formula	space group	system	method	remark	result
lutetium molybdenum oxide Lu$_2$MoO$_6$	I$\bar{4}$2m	(1 0 1) face, 7.7 Å film	PET-MAD-S 1.6 (machine-learned potential)	-	surface formation energy 0.74 J m-2
Zr$_4$GeC$_2$As	P$\bar{6}$m2	(11$\bar{2}$0) face, 6.7 Å film	r2SCAN+D3(BJ)	-	work function Φ 3.21 eV
intermetallic La$_4$Ru$_4$AlGa	C2	-	LDA	doubtful: it includes the strain energy of another functional's geometry	formation energy -0.34 eV per atom
TiSn$_3$S$_2$Se$_6$	Cm	2D sheet, 1 layer	r2SCAN+D3(BJ)	-	cleavage energy 0.31 J m-2
Sr$_2$GeO$_4$	P2$_1$/m	(1 1 0) face, 7.9 Å film	HSE06	-	IP 5.00 eV
intermetallic TaIrCuNi$_3$	R3m	-	WC	doubtful: it includes the strain energy of another functional's geometry	mixing enthalpy with respect to F$\bar{4}$3m TaIrCu$_4$ and F$\bar{4}$3m TaIrNi$_4$ 11.06 meV atom⁻¹
Ta2RuSi2	C2/m	(100) surface, 8.6 Å film	PBEsol	-	density of states within about 0.2 eV of the Fermi energy 0.759 states/eV per atom
intermetallic CoAl$_4$	I4/mmm	V$_{\mathrm{Al}}$[0] defect (13-fold site), 25-atom cell, Co-rich	r2SCAN	-	formation energy E$_f$ 2.03 eV